First-principles data

| Compound | Symmetry | Theory | Result |
|---|---|---|---|
| La₂Pt₃ intermetallic | No. 43 | r²SCAN | ⟨V_Bader⟩(La) 20.5 Å3; ⟨V_Bader⟩(Pt) 23.7 Å3 |
| SbP₄O₁₂ | No. 2 | r²SCAN | ⟨V_Bader⟩(Sb) 12.3 Å3; ⟨V_Bader⟩(P) 3.0 Å3; ⟨V_Bader⟩(O) 16.7 Å3 |
| Mg3NiIr2 | Cmmm | r²SCAN | ⟨V_Bader⟩(Mg) 5.0 Å3; ⟨V_Bader⟩(Ni) 18.9 Å3; ⟨V_Bader⟩(Ir) 26.5 Å3 |
| Sr₂La₂MgMnO₈ | No. 12 | r2SCAN+U | ⟨V_Bader⟩(Sr) 16.2 Å3; ⟨V_Bader⟩(La) 17.9 Å3; ⟨V_Bader⟩(Mg) 4.2 Å3; ⟨V_Bader⟩(Mn) 6.6 Å3; ⟨V_Bader⟩(O) 13.3 Å3 |
| Sr₂NiSn₈ intermetallic | No. 123 | r²SCAN | ⟨V_Bader⟩(Sr) 18.5 Å3; ⟨V_Bader⟩(Ni) 15.8 Å3; ⟨V_Bader⟩(Sn) 29.3 Å3 |
| C₁₁H₁₀Br₂O₃ | No. 4 | r2SCAN+rVV10 | ⟨V_Bader⟩(C) 8.2 Å3; ⟨V_Bader⟩(H) 6.0 Å3; ⟨V_Bader⟩(O) 16.3 Å3; ⟨V_Bader⟩(Br) 32.5 Å3 |
| NiRh3Ge4 | Pm | r²SCAN | ⟨V_Bader⟩(Ni) 12.4 Å3; ⟨V_Bader⟩(Rh) 16.5 Å3; ⟨V_Bader⟩(Ge) 14.0 Å3 |
| ordered Hf₁.₅Zr₀.₅N | No. 164 | r²SCAN | ⟨V_Bader⟩(Hf) 17.4 Å3; ⟨V_Bader⟩(Zr) 15.7 Å3; ⟨V_Bader⟩(N) 12.1 Å3 |
| CoPSe | No. 29 | r²SCAN | ⟨V_Bader⟩(Co) 10.3 Å3; ⟨V_Bader⟩(P) 15.1 Å3; ⟨V_Bader⟩(Se) 18.2 Å3 |
| Hf3RhPd2Al3 | P-62m | r²SCAN | ⟨V_Bader⟩(Hf) 14.3 Å3; ⟨V_Bader⟩(Rh) 29.3 Å3; ⟨V_Bader⟩(Pd) 26.3 Å3; ⟨V_Bader⟩(Al) 9.9 Å3 |
| SrZnOTe | Cmc21 | r²SCAN | ⟨V_Bader⟩(Sr) 19.2 Å3; ⟨V_Bader⟩(Zn) 13.9 Å3; ⟨V_Bader⟩(O) 16.3 Å3; ⟨V_Bader⟩(Te) 45.5 Å3 |
| Pt2SbS4 | I41/a | r²SCAN | ⟨V_Bader⟩(Pt) 18.8 Å3; ⟨V_Bader⟩(Sb) 19.0 Å3; ⟨V_Bader⟩(S) 19.5 Å3 |
| CaNi₃RhC (calcium nickel rhodium carbide) | No. 191 | r²SCAN | ⟨V_Bader⟩(Ca) 12.1 Å3; ⟨V_Bader⟩(Ni) 12.2 Å3; ⟨V_Bader⟩(Rh) 18.5 Å3; ⟨V_Bader⟩(C) 8.4 Å3 |
| Pt₅Ag₂Zn intermetallic | No. 139 | r²SCAN | ⟨V_Bader⟩(Pt) 16.9 Å3; ⟨V_Bader⟩(Ag) 14.8 Å3; ⟨V_Bader⟩(Zn) 9.6 Å3 |
| Gd(SO₄)F | No. 62 | r²SCAN | ⟨V_Bader⟩(Gd) 14.0 Å3; ⟨V_Bader⟩(S) 3.4 Å3; ⟨V_Bader⟩(O) 15.5 Å3; ⟨V_Bader⟩(F) 15.8 Å3 |
| MoPt₆In intermetallic | No. 123 | r²SCAN | ⟨V_Bader⟩(Mo) 12.2 Å3; ⟨V_Bader⟩(Pt) 16.8 Å3; ⟨V_Bader⟩(In) 13.2 Å3 |
| ScAlTeO6 | P-31c | r²SCAN | ⟨V_Bader⟩(Sc) 8.7 Å3; ⟨V_Bader⟩(Al) 3.1 Å3; ⟨V_Bader⟩(Te) 8.2 Å3; ⟨V_Bader⟩(O) 12.9 Å3 |
| BaSc₂Pd₉ intermetallic | No. 166 | r²SCAN | ⟨V_Bader⟩(Ba) 22.6 Å3; ⟨V_Bader⟩(Sc) 12.0 Å3; ⟨V_Bader⟩(Pd) 19.0 Å3 |
| Sr₈Mn₃N₉ (strontium manganese nitride) | No. 14 | r²SCAN | ⟨V_Bader⟩(Sr) 18.9 Å3; ⟨V_Bader⟩(Mn) 15.8 Å3; ⟨V_Bader⟩(N) 18.3 Å3 |
| ordered K₀.₅Li₀.₅BeAs | No. 164 | r²SCAN | ⟨V_Bader⟩(K) 21.3 Å3; ⟨V_Bader⟩(Li) 3.8 Å3; ⟨V_Bader⟩(Be) 3.2 Å3; ⟨V_Bader⟩(As) 40.8 Å3 |
| HfGa2Al | I4/mmm | r²SCAN | ⟨V_Bader⟩(Hf) 15.8 Å3; ⟨V_Bader⟩(Ga) 18.1 Å3; ⟨V_Bader⟩(Al) 14.8 Å3 |
| NbMo₂Fe₉ intermetallic | No. 166 | r²SCAN | ⟨V_Bader⟩(Nb) 15.4 Å3; ⟨V_Bader⟩(Mo) 15.9 Å3; ⟨V_Bader⟩(Fe) 12.1 Å3 |
| Ag₅PTe₆ | No. 12 | r2SCAN+rVV10 | ⟨V_Bader⟩(Ag) 19.6 Å3; ⟨V_Bader⟩(P) 18.6 Å3; ⟨V_Bader⟩(Te) 28.9 Å3 |
| Bi₂CoPd₃O₈ (bismuth cobalt palladium oxide) | No. 2 | r2SCAN+U | ⟨V_Bader⟩(Bi) 17.8 Å3; ⟨V_Bader⟩(Co) 7.2 Å3; ⟨V_Bader⟩(Pd) 13.9 Å3; ⟨V_Bader⟩(O) 10.8 Å3 |